Calculated properties

[r2SCAN] tetragonal In₅CN₄ (I4/m, no. 87), biaxially strained by +1.5% in the (110) plane: DOS within ~0.2 eV of E_F = 0.472 states/eV per atom, ΔE vs. the undeformed cell = 5.169 meV atom⁻¹, average in-plane normal stress (+ tensile, − compressive) = 4.333 GPa
[rSCAN] Cs2Rb2Hg2PAs (Pm) (remark: doubtful: it includes the strain energy of another functional's geometry): formation enthalpy = -0.28 eV atom⁻¹
[r2SCAN] orthorhombic BaSr₃Cd₄Bi₄S₂ (Amm2, no. 38): DOS within ~0.4 eV of E_F = 0.315 states/eV per atom
[HSEsol] tetragonal LiCdBN₂ (I-4m2, no. 119): theoretical E_g = 2.50 eV
[r2SCAN] monoclinic Cs₂CaCu₂S₄ (C2/m, no. 12): formation enthalpy = -1.13 eV atom⁻¹
[MS2] cubic Ir₃Ge (Pm-3m, no. 221): mean atomic volume = 14.1 A^3/atom
[r2SCAN] tetragonal RuAgCo₂Al₄ (I4/mmm, no. 139): DOS within ~0.2 eV of E_F = 0.335 states/eV per atom, G_H = 101.7 GPa, Young's modulus E in the Hill approximation = 256.9 GPa, elastic stiffness c11 = 312.5 GPa, elastic stiffness c12 = 104.8 GPa, elastic stiffness c13 = 138.7 GPa
[vdW-DF2] tetragonal BaAg₂GeSi (I4mm, no. 107): mean atomic volume = 25.7 A^3/atom
[PBEsol] cubic Ti₂Co₆B (Fm-3m, no. 225): formation enthalpy = -0.43 eV atom⁻¹
[HSE06] monoclinic LiLu₂NbO₆ (P2₁/c, no. 14): theoretical direct band gap = 5.309 eV
[vdW-DF2] trigonal AuNiCo₆In₄ (P3m1, no. 156): theoretical E_g = 0.00 eV
[r2SCAN] monoclinic Au₄In₃Sb (P2/c, no. 13): mean atomic volume = 22.1 A^3/atom
[rVV10] monoclinic C₁₀H₂₄P₂O₄ (C2/m, no. 12): lattice parameter b = 8.627 angstrom, density ρ = 1.208 g cm⁻³, ⟨d_NN⟩ = 1.213 angstrom, min. O–1NN distance = 1.270 angstrom, maximum distance from O to its first-shell neighbors = 1.270 angstrom
[TPSSh] monoclinic C₈H₂₀AuF₆N₄P (C2/m, no. 12) (remark: doubtful: the k-points may have missed a band edge, or a crossing of bands): theoretical direct band gap = 4.560 eV
[PET-OMat-S (machine-learned potential)] hexagonal Hf₃Ti₃Ge₂Si (P-62m, no. 189): lowest zone-center optical phonon frequency (negative if imaginary) = 104.5 1/cm
[r2SCAN] orthorhombic Cr₂TaMoC₄ (Pmm2, no. 25), uniaxial strain ∥ [010]: +1.5%, transverse dimensions constant: ⟨d_NN⟩ = 2.102 angstrom, min. Ta–1NN distance = 2.229 angstrom, maximum distance from Ta to its first-shell neighbors = 2.255 angstrom
[DSH] trigonal Ca₂H₃Br (P-3m1, no. 164), uniaxial strain ε = +1.6% along [0001]: theoretical E_g = 3.19 eV
[HSE12+SOC] LiZn2AlSe4 (I-4): theoretical E_g = 3.22 eV
[LDA] carbon dioxide phase III: hole conductivity effective mass (directional harmonic mean) = 2.346 mₑ
[HISS] 1T-silicon ditelluride (P-3m1, no. 164) (remark: doubtful: the k-mesh, or the interpolation on it, may be too coarse): DOS within ~0.2 eV of E_F = 0.272 states/eV per atom, Fermi-surface average of v_F = 5.439 10⁵ m/s
[PBEsol] Sr2MgO2I2 (C2/m), +2% biaxial strain in the (001) plane: mean atomic volume = 24.6 A^3/atom
[PBEsol] BaTiO3 (Amm2), +1.8% shear strain between [001] and [010] (remark: doubtful): hole conductivity effective mass (directional harmonic mean) = 1.201 mₑ
[PET-OMat-S (machine-learned potential)] Ta5Nb3 (Im-3m): mean atomic volume = 18.3 A^3/atom
[HSE06] cubic Nb₂AlMo (Fm-3m, no. 225): formation enthalpy = -0.16 eV atom⁻¹
[PBEsol] trigonal InSiO₃ (P-31m, no. 162) (remark: without LO-TO splitting): highest Γ-point phonon frequency = 849 1/cm
[PBEsol] Ti3CrTe6 (R-3): DOS within ~0.2 eV of E_F = 0.634 states/eV per atom, electron spin polarization in an energy window around E_F = -0.55 %, G_H = 43.72 GPa, Young's modulus E in the Hill approximation = 103.3 GPa, elastic stiffness c11 = 107.8 GPa, elastic stiffness c12 = 28.39 GPa
[PBEsol] tetragonal SrLaRu₂Ge₂ (P4mm, no. 99), sheared by +2.25% between the [100] and [001] axes: DOS within ~0.2 eV of E_F = 0.755 states/eV per atom, ΔE vs. the undeformed cell = 0.851 meV atom⁻¹, shear stress σ_s = 0.541 GPa
[HSE06] tetragonal MnMoO₄ (manganese(II) molybdate) (P4/nbm, no. 125), at the lattice parameters of CaMoO₄: total magnetic moment per atom = 0.83 μ_B/atom
[HSE06+D3(BJ)] monoclinic C₁₂H₈AuN₅O₃ (C2, no. 5), biaxially strained by +1.5% in the (001) plane: electron effective mass = 3.39 mₑ
[PBEsol] monoclinic MgMn₂Sn₂O₅ (Cm, no. 8) (remark: not the ground state): formation enthalpy = -1.41 eV atom⁻¹
[HSE06] monoclinic W₂Mo₂NbCrC₆ (Cm, no. 8), biaxially strained by -1.2% in the (001) plane: theoretical E_g = 0.00 eV
[TASK] rhombohedral CuCN (copper cyanide) (R3m, no. 160): electron effective mass = 0.53 mₑ